Computed values

formula & space group & system & theory & remark & substitution energy E_sub [eV] \\
\hline
orthorhombic CuCoGaO4 & Imma & substitutional nickel impurity at the cobalt site, 1 in 4 & r2SCAN & not the ground state; doubtful & 0.69 \\
WC-type RuB & - & substitutional iridium impurity at the ruthenium site, 1 in 18 & r2SCAN & - & 0.03 \\
wurtzite MgTe & - & substitutional strontium impurity at the magnesium site, 1 in 24 & mBEEF & doubtful: it includes the strain energy of another functional's geometry & -0.98 \\
SrB4O7 & Pmn21 & F substituting for O (site 3 of 4), 1 in 28 & PBEsol & doubtful: the cell isn't fully relaxed & 3.99 \\
Nb2Fe3Co & P63/mmc & Zn substituting for Fe, 1 in 18 & PBEsol & - & 0.41 \\
hexagonal SnGe3 & P-6m2 & substitutional gallium impurity at the germanium site (site 4 of 6), 1 in 36 & rev-vdW-DF2 & - & 0.12 \\
rhombohedral LaAlO3 & - & substitutional molybdenum impurity at the aluminum site, 1 in 8 & r2SCAN & - & 4.86 \\
tetragonal TaMoN & P4/nmm & substitutional iron impurity at the molybdenum site, 1 in 8 & LDA & doubtful: it includes the strain energy of another functional's geometry & 0.49 \\
CsMg4P2As & P4/mmm & Si substituting for As, 1 in 4 & MACE-MPA-0 (machine-learned potential) & - & 1.68 \\
monoclinic KAuS3 & C2/c & substitutional strontium impurity at the potassium site, 1 in 6 & HSE06 & doubtful: a missing or small moment may come from starting with too little spin, or none & -0.22 \\
cubic ZnO & F-43m & substitutional cadmium impurity at the zinc site, 1 in 16 & optPBE-vdW & - & 1.08 \\
Heusler HfCo2Sn & Fm-3m & substitutional nickel impurity at the cobalt site, 1 in 16 & MACE-MPA-0 (machine-learned potential) & - & -0.16 \\
monoclinic ZrTiSn2S8 & P2/m & substitutional tellurium impurity at the sulfur site (next to 2 Sn and 1 Zr), 1 in 16 & rVV10 & - & 0.94 \\
Cu2NiZnTe4 & I-42m & P substituting for Te, 1 in 16 & PBEsol & - & 0.52 \\
BaRhPt2Ga4 & R-3m & Pd substituting for Rh, 1 in 4 & BEEF-vdW & - & 0.06 \\
monoclinic In5Se6 & C2/m & substitutional gallium impurity at the indium site (site 2 of 3), 1 in 15 & PBEsol & - & 0.23 \\